At the WC level, L12 CrPt$_3$ in Pm$\bar{3}$m, cubic (-1.5% biaxial strain in the (001) plane) (remark: doubtful) shows an average Fermi velocity of 2.917 10⁵ m/s.